Computed values

Crystal; Space group; System; Method; Valence band maximum below the vacuum level [eV]
Ba3Al3P5; R-3c; (01-12) surface, ending in Al over P and Ba, from the bulk band edges; r2SCAN+rVV10; 4.18